Computed values

| Compound | System | Method | Remark | Energetically favoured charge state with EF at the top of the GaN valence band [e] | Lowest-energy charge state with the Fermi level at the GaN CBM [e] |
|---|---|---|---|---|---|
| an O vacancy with added 2 H near the interface of Al2O3 on GaN(0001) | 0.8 Å into the amorphous Al2O3 from interface 1, the Ga face, (0001), of GaN against Al2O3 | DFT-HSE06 | one site in one model; shallow levels aren't counted; the passivant doesn't stay bonded at the defect; a nearby site is lower; a lower state of another sort isn't counted | 4 | 0.00 |
| Ga dangling bond with three N back-bonds where Mg replaces the Ga, near the Si₃N₄/GaN interface on the polar faces | distance from interface 1 0.6 Å, within GaN, (0001) Ga-face in contact with Si₃N₄ | HISS | one site in one model; shallow levels aren't counted; the defect moves or rebonds away from this site | 0.00 | -2 |